Calculated properties

1. 4H-carborundum, O–Mg defect pair (O_C–Mg_Si), 4H polytype, charge 0, on the Si site with 4 C at 1.88 to 1.89 Å and the C site with 4 Si at 1.88 to 1.90 Å, atom: O with 3 Si at 1.91 to 1.92 Å and 1 Mg at 2.12 Å, part of the defect: r²SCAN ΔSCF (remark: such values missed their lab check) core-level O 1s binding-energy shift (relative to O on C's site at charge +2) -0.79 eV, initial-state part of the O 1s shift (relative to O on C's site at charge +2) -1.19 eV, final-state (screening) part of the O 1s shift (relative to O on C's site at charge +2) 0.40 eV
2. surface step Mo(C₆H₆)₂* → Mo(cyclo[CCHCHCHCHCH])(C₆H₆)* + H* on an Mo(321) surface pre-dosed with 1.2 C₆H₆ per nm², 1.67 nm² cell: RPBE//rev-vdW-DF2 (remark: the clean surface was searched harder than the layer; DFT didn't follow the whole path) energy of the transition state less that on the clean surface, both relative to the gas 1.46 eV
3. fluorinated w-ZnO(101̄0), 11.9 F nm⁻², O atom (bonded to C, and to Zn of the surface; accepting an H bond from O) of intact adsorbed acetylacetone (enol), coverage 0.75 per nm²: r²SCAN on r²SCAN+rVV10 geometries (remark: the surface is metastable, as it has a lower form; at best metastable, as a reacted form is lower; a bond of the surface opens) Bader charge of O (ground state) -1.21 e, Bader charge of O (with the core hole, counting its charge) -0.73 e, adsorbate's gain of Bader electrons with the core hole (which overstates the charge transfer) 0.16
4. the reaction Ir(MeCp)(cod)* → Ir(cyclo[CCH2CH2CHCHCH2CH2CH])(MeCp)* + H* on Ir(211) precovered with 7.7 NH per nm², 1.82 nm² cell, cod: 1,5-cyclooctadiene: rev-vdW-DF2 (remark: this method missed its lab check on clean surfaces' barriers; DFT didn't follow the whole path; it binds differently on the clean surface) energy of the transition state less that on the clean surface, both relative to the gas 3.91 eV
5. gaseous CrOCl4, name: tetrachlorooxochromium: binary-encounter-Bethe (BEB) theory on G0W0 levels//ωB97X-D3(BJ) (remark: not checked against measurements; spin-contaminated) electron-impact ionization rate coefficient (Maxwellian electrons, kT = 2 eV) 2.9e-16 m³/s, electron-impact ionization rate coefficient (Maxwellian electrons, kT = 3 eV) 2.9e-15 m³/s, electron-impact ionization rate coefficient (Maxwellian electrons, kT = 5 eV) 2.2e-14 m³/s, electron-impact ionization rate coefficient (Maxwellian electrons, kT = 10 eV) 1.2e-13 m³/s
6. bare Pt(111), C atom (in CH2O; bonded to 2 H and O, and to Pt of the surface) of the adsorbed product of the step OMe* → H2C=O* + H* (earlier: OMe is adsorbed alone), coverage 0.94 per nm²: PBEsol ΔSCF on r²SCAN+rVV10 geometries (remark: the program warned about the relaxation's electronic state; the product may have lower forms) core-level C 1s binding energy (from the Fermi level, calibrated to one measured line) 284.63 eV
7. gaseous ZnFBr, name: bromofluorozinc: G0W0@ωB97X-D3(BJ)//ωB97X-D3(BJ) (remark: not checked against measurements) binding energy of occupied level 8 (counted from the highest, with levels of like energy grouped) 35.1 eV
8. bare Rh(111) surface, band of the in-plane vibration of H bonded to three Rh (the lower in wavenumber of 2 such; one mode per cell) at the reacting site before the step SiH3* → SiH2* + H* (earlier: SiH4 dissociates at its bond to H), 1.0 nm² cell: DFT (PBEsol) (remark: such values missed their lab check in r2SCAN+rVV10; two H had left the Si atom beforehand, which the equation doesn't show) harmonic wavenumber 687 cm-1
9. amorphous In-Zn-O with In:Zn = 1:1, O atom (bonded to 1 In and 2 Zn; 3.98 Å from the defect) at an O vacancy (charge +2; the missing O was bonded to 1 In and 2 Zn; nearest metals Zn at 2.0 Å, In at 2.1 Å, Zn at 2.4 Å, Zn at 3.4 Å and Zn at 3.4 Å): DFT (r2SCAN) (remark: such values missed their lab check; a learned potential made the glass; includes a lasting rearrangement of the glass) quadrupole coupling C_Q of ¹⁷O 5.36 MHz, field-gradient asymmetry η 0.77
10. the reaction WH2Cp2(g) → W(s) + 5/3 CHCCHCHCCH(g) + 8/3 H2(g): RPBE//rev-vdW-DF2 (remark: this method missed its lab check, putting depositions too far uphill) electronic reaction energy 6.13 eV, reaction free energy with each gas at 1 bar (200 °C) 2.87 eV, reaction free energy with each gas at 1 bar (300 °C) 2.30 eV, reaction free energy with each gas at 1 bar (400 °C) 1.72 eV
11. amorphous In-Ga-O with In:Ga = 2:1, O atom (bonded to 1 In and 2 Ga; 3.84 Å from the defect) at an O vacancy (charge +2; the missing O was bonded to 2 In and 1 Ga; nearest metals Ga at 2.6 Å, In at 2.6 Å, In at 2.8 Å, In at 3.2 Å and In at 3.4 Å): DFT (r2SCAN) (remark: not checked against measurements; a learned potential made the glass; includes a lasting rearrangement of the glass; without the cell's charged background, about 0.2 eV higher per unit of positive charge; with the core hole its sign may differ) initial-state O 1s binding-energy shift (relative to its element's mean in the defect-free film) -0.12 eV, initial-state O 1s binding-energy shift (relative to the same atom without the defect) 0.23 eV
12. monoclinic HfO2 [P21/c], interstitial C: DFT (r2SCAN) (remark: the spin is unsure; a lower state may be missing) unpaired electrons (charge -2) 0.0
13. amorphous Ga-Zn-O with Ga:Zn = 5:1, O atom (of a hydroxyl; neighbours Ga at 1.90 Å (which has 4 O), Ga at 2.04 Å (5 O); H at 0.982 Å; 0.98 Å from the defect) at interstitial H (charge +1; as a hydroxyl; nearest metals Ga at 2.3 Å, Ga at 2.4 Å, Ga at 2.6 Å, Zn at 2.6 Å and Ga at 3.1 Å): LAK on r²SCAN geometries (remark: such values missed their lab check; a learned potential made the glass) quadrupole coupling C_Q of ¹⁷O 5.95 MHz, field-gradient asymmetry η 0.84
14. Ru(0001)/w-Al₀.₆₇Sc₀.₃₃N(0001)/Ru(0001) junction in short circuit, 8 cation planes thick, ordered alloy with zigzag chains of the rarer cation, hcp Ru strained to fit the film, abrupt single-domain model, with 1/3 N added for each outermost cation at its top interface, polarized away from the top interface: LDA on r²SCAN+rVV10 geometries (remark: the same calculation in HSE06 missed its lab check) electron barrier (interface that the polarization points away from) 1.61 eV, electron barrier (interface that the polarization points toward) 1.35 eV, hole barrier (interface that the polarization points away from) 1.09 eV, hole barrier (interface that the polarization points toward) 1.35 eV
15. CH₂CH₂OH on Ru(0001) with 5.9 preadsorbed Cl atoms per nm², 1.02 nm² cell: rev-vdW-DF2 (remark: this method missed its lab check on clean surfaces) formation energy (against CH4(g), H2O(g) and H2(g)) 1.33 eV, change in adsorption energy from the clean surface (positive if weaker) 0.14 eV
16. amorphous In-Ga-O with In:Ga = 1:2, Ga atom (bonded to 4 O at 1.84 to 1.88 Å), defect-free, quenched sample 5: DFT (r2SCAN) (remark: such values missed their lab check; a learned potential made the glass; the sign means little, as η is near 1) quadrupole coupling C_Q of ⁷¹Ga 14.0 MHz, field-gradient asymmetry η 0.99
17. amorphous Ga-Zn-O with Ga:Zn = 1:2, Ga atom (bonded to 4 O; 2.64 Å from the defect) at interstitial H (charge +1; as a hydroxyl; nearest metals Zn at 2.4 Å, Zn at 2.5 Å, Ga at 2.6 Å, Zn at 2.7 Å and Ga at 3.4 Å): HSE06 on r²SCAN geometries (remark: such values missed their lab check; a learned potential made the glass; includes a lasting rearrangement of the glass; the sign means little, as η is near 1) quadrupole coupling C_Q of ⁷¹Ga -7.7 MHz
18. wurtzite Zn0.67Mg0.33O with Ti on 4.17% of the cation sites and compensating vacancies on 4.17% of the cation sites, stress-free, one quasi-random Zn28Mg16Ti2O48 cell, uniform polarization reversal through the layered hexagonal structure: r²SCAN+rVV10 (remark: not checked against measurements) switching barrier 8.3 meV per formula unit, energy of the reversed state relative to the start, with the dopants left in place -7.4 meV per formula unit, spontaneous polarization (half the charge switched along c) 68.7 μC/cm²
19. amorphous In-Ga-Zn oxide (In:Ga:Zn = 10:1:1), O atom (bonded to 1 In and 3 Zn; 3.42 Å from the defect) at interstitial H (charge -1; as a hydroxyl; nearest metals In at 2.3 Å, Zn at 2.4 Å, In at 2.5 Å, In at 2.7 Å and In at 2.9 Å): DFT (r2SCAN) (remark: not checked against measurements; a learned potential made the glass; it may ionize in a larger cell; metals trap two of the electrons, and in HSE06 such forms are almost never as stable as charge +1; includes a lasting rearrangement of the glass; without the cell's charged background, about 0.2 eV higher per unit of positive charge; with the core hole its sign may differ) initial-state O 1s binding-energy shift (relative to its element's mean in the defect-free film) -0.05 eV, initial-state O 1s binding-energy shift (relative to the same atom without the defect) 0.06 eV
20. amorphous In-Ga-Zn-O (In:Ga:Zn = 4:1:1), O atom (of a hydroxyl; neighbours In at 2.14 Å (which has 5 O), In at 2.30 Å (5 O), In at 2.34 Å (5 O); H at 0.991 Å; 0.99 Å from the defect) at an O vacancy holding two H (charge +2; as one H on metal and a hydroxyl; the missing O was bonded to 4 In; nearest metals In at 2.1 Å, In at 2.3 Å, In at 2.5 Å, In at 2.6 Å and Ga at 3.3 Å): DFT (r2SCAN) (remark: such values missed their lab check; a learned potential made the glass) quadrupole coupling C_Q of ¹⁷O -5.01 MHz, field-gradient asymmetry η 0.46
21. amorphous Ga-Zn-O with Ga:Zn = 2:1, H atom (neighbours Zn at 1.73 Å (which has 3 O), Ga at 1.76 Å (4 O); nearest O at 2.48 and 2.51 Å) at an O vacancy with one H 2.8 Å away (charge -1; as H on metal; the missing O was bonded to 2 Ga and 1 Zn; the metals nearest to the vacant site are Ga at 1.5 Å, Ga at 1.5 Å, Zn at 2.6 Å, Ga at 3.5 Å and Zn at 3.5 Å): DFT (r2SCAN) (remark: such values missed their lab check, which had only other elements; a learned potential made the glass; metals trap two of the electrons) quadrupole coupling C_Q of ²H -0.035 MHz, field-gradient asymmetry η 0.80
22. bare (101̄0) surface of GaN, etch step *GaBr + HBr(g) → *GaBr-Br + H (on 1 N), where Br is shared with Ga (HBr splitting its H-Br bond; once the site has reacted with 1 HBr), 0.99 nm² cell: rev-vdW-DF2//r²SCAN+rVV10 (remark: not checked against measurements; other bonds change too; the product isn't quite the equation's) reaction energy (from the separated reactants to the product) -2.56 eV
23. uncharged 180° wall between polar domains in SnS-structured monolayer GeSe, at +4% strain along the armchair axis with the other axis held, started between two rows, two walls per 6 cells: r²SCAN+rVV10 (remark: not checked against measurements; the wall may be at a saddle, and functionals differ widely) wall energy (negative if stripes are preferred) 164.33 meV/Å, peak polar displacement between the walls as a share of the uniform layer's 1.02
24. ZB indium monophosphide, P–Mg defect pair (P_In–Mg_In), charge -1: DFT (r2SCAN) Bader charge of P (one atom 1.2 Å from the defect's centre) -0.75 e, Bader charge of P (one atom 1.6 Å from the defect's centre) -0.02 e, Bader charge of P (one atom 2.6 Å from the defect's centre) -0.58 e, Bader charge of P (one atom 3.0 Å from the defect's centre) -0.75 e, Bader charge of In (one atom 3.3 Å from the defect's centre) 0.82 e, Bader charge of P (one atom 3.5 Å from the defect's centre) -0.58 e